With GGA-PBE, we obtain for a (11-20) film of GaAlPSb (about 8 Å thick (on the ordered crystal's own axes)) an ionization energy of 5.1 eV. Calculations on monoclinic ordered Ge0.9Si0.1 (space group Cm) with DFT-LDA yield a lattice constant a of 6.865 Å, a lattice constant b of 3.964 Å and a lattice constant c of 16.34 Å. Calculations on monoclinic ordered Mg0.8Zn0.2S (space group C2/m) with GGA-PBE yield a lattice constant a of 12.19 Å, a lattice constant b of 3.679 Å, a lattice constant c of 9.006 Å, a density of 3.048 g/cm³, a mean distance to the nearest neighbour of 2.587 Å and a β of the conventional cell of 119.4 °. With GGA-PBEsol, we obtain for the Si_Al defect (next to 4 As) in tetragonal ordered AlP0.6As0.4 (space group I-4m2) (1 of 25 replaced) a substitution energy of 1.5 eV.